DFT results

compound; system; theory; remark; result
reaction CuI* → Cu* + I* on Al-terminated θ-CuAl2(001) precovered with 6.8 I per nm²; slab cell with a surface area of 1.46 nm²; r2SCAN+rVV10//rev-vdW-DF2; "the same calculation in rev-vdW-DF2 missed its lab check on clean surfaces' barriers; the surface itself rearranges; an adsorbed atom has sunk below the surface; an adsorbed state may be short-lived; the saddle has no imaginary mode on a rigid slab; the saddle is mainly another motion than the bond's breaking; a reactant or product has no intact minimum"; reverse activation barrier from the separately adsorbed products 0.36 eV
the reaction dmap* + CH3CH2OH* → Hdmap* + CH3CH2O* on Cu(111); Hdmap: 1-dimethylamino-2-propanol, dmap: 1-dimethylamino-2-propoxide; r2SCAN+rVV10//rev-vdW-DF2; the same calculation in rev-vdW-DF2 missed its lab check; activation barrier from the separately adsorbed reactants 0.32 eV
polar o-phase (Pca21) ZrO2 containing uncompensated O vacancies at a site concentration of 3.12%; (001) film at 0% biaxial strain, Zr32O62 cell, lowest unconstrained path found for polarization reversal in 32 formula units; HSE06 on r2SCAN+rVV10 geometries; -; theoretical band gap (at the transition state) 2.12 eV
the aqueous cleavage of the Ga-O bond of GaCl2(H2O)-OGa(OH)2(H2O) (a cluster model of Ga2O3) by OH⁻; 3 further explicit waters, etchant at 1 mol/L, hydrolysis; LC-ωPBE-D3(BJ)/SMD//B3LYP-D4; "this method missed its lab check; includes the metal's uptake of water; the metal may hold too few waters; forms with a further bridge, which can be much lower, were left out"; "Gibbs energy of the reactant complex relative to the separated reactants (25 °C) -58.4 kJ/mol; Gibbs energy of the transition state relative to the separated reactants (Ga-O breaks, 25 °C) -26.3 kJ/mol; Gibbs energy of the product complex relative to the separated reactants (25 °C) -47.0 kJ/mol"